Calculated properties

- cyclic C(C(C)(CH3))CCHC(CH3)(O)CHCH adsorbed on Ru(10-11): rev-vdW-DF2 closest C(ads)–Ru(surf) contact 2.05 Å, closest O(ads)–Ru(surf) contact 2.06 Å, longest C–C bond in the adsorbed species 1.54 Å, carbon–oxygen bond length in the adsorbate 1.48 Å